Calculated properties

| Compound | Symmetry | Case | Functional | DOS near EF (about ±0.2 eV) [states/eV per atom] | ⟨vF⟩ [10⁵ m/s] | Spin polarization near EF [%] | Maximum site-projected spin moment [μB] | Strain energy [meV per atom] | Half-trace of the in-plane stress tensor (compression negative) [GPa] |
|---|---|---|---|---|---|---|---|---|---|
| InCoSc2 | #123 | -1% biaxial strain in the (100) plane | r²SCAN | 0.421 | 4.705 | -0.93 | 1.546 | 1.964 | -1.706 |